Computed values

1. monoclinic aluminum orthotantalate in No. 12: hybrid DFT (HSE06) theoretical minimum direct band gap 6.11 eV